* MgAu, (110) film, about 9 Å thick, with Y for the outermost Mg: PBE density of states N(E) averaged over approximately E$_{F}$ ± 0.2 eV 0.558 states/eV per atom
* Hf$_{2}$Si (101) [I4/mcm], 14.0 Å thick film: WC density of states N(E) averaged over approximately E$_{F}$ ± 0.2 eV 0.563 states/eV per atom